* low-density amorphous InGaZnO4 (5.24 g/cm³), In atom (bonded to 5 O; 3.95 Å from the defect) at interstitial H (charge +1; as a hydroxyl; nearest metals Ga at 2.4 Å, Ga at 2.5 Å, Ga at 2.5 Å, Ga at 2.6 Å and Zn at 2.8 Å): r2SCAN (remark: such values missed their lab check, which had only other elements; a learned potential made the glass) ¹¹⁵In NQCC (C_Q) -199 MHz, quadrupolar asymmetry 0.28